ωB97M-V//ωB97X-D3(BJ) predicts that gaseous Se(CF3)2 (name: bis(trifluoromethyl)selenium) has a cation relaxation energy (E_relaxed − E_neutral geometry) of -0.36 eV.